{"compound": "Fe3VAs4", "space_group": "#6", "method": "r2SCAN", "average volume per atom [A^3/atom]": 14.7}
{"compound": "HfTiAu2", "space_group": "P4mm", "method": "r2SCAN", "average volume per atom [A^3/atom]": 18.1}
{"compound": "Zn2Cu5Rh", "space_group": "#55", "method": "r2SCAN", "average volume per atom [A^3/atom]": 12.2}
{"compound": "Ni12Co3V", "space_group": "#123", "method": "r2SCAN", "average volume per atom [A^3/atom]": 10.7}
{"compound": "Au4Ag4Mg", "space_group": "#139", "method": "r2SCAN", "average volume per atom [A^3/atom]": 17.4}
{"compound": "Cs5RbZnFeO5", "space_group": "Cm", "method": "r2SCAN+U", "average volume per atom [A^3/atom]": 25.3}
{"compound": "GaCu4Sc", "space_group": "#216", "method": "r2SCAN", "average volume per atom [A^3/atom]": 13.6}
{"compound": "Li7Ba2CuN4", "space_group": "Imm2", "method": "r2SCAN", "average volume per atom [A^3/atom]": 14.6}
{"compound": "Nb4Y5La7O28", "space_group": "#6", "method": "r2SCAN", "average volume per atom [A^3/atom]": 14.3}
{"compound": "Pu2CuKTe4", "space_group": "#63", "method": "r2SCAN+rVV10", "average volume per atom [A^3/atom]": 32.2}
{"compound": "Mn3FeNb8O24", "space_group": "P2", "method": "r2SCAN+U", "average volume per atom [A^3/atom]": 11.7}
{"compound": "MnGeI4", "space_group": "#12", "method": "r2SCAN+U+rVV10", "average volume per atom [A^3/atom]": 34.8}
{"compound": "Y3CuAl3", "space_group": "C2/m", "method": "r2SCAN", "average volume per atom [A^3/atom]": 22.8}
{"compound": "PbPt5Si", "space_group": "#123", "method": "r2SCAN", "average volume per atom [A^3/atom]": 16.4}
{"compound": "BiAu3Ba2", "space_group": "#69", "method": "r2SCAN", "average volume per atom [A^3/atom]": 30.9}
{"compound": "GaEr", "space_group": "#63", "method": "r2SCAN", "average volume per atom [A^3/atom]": 22.9}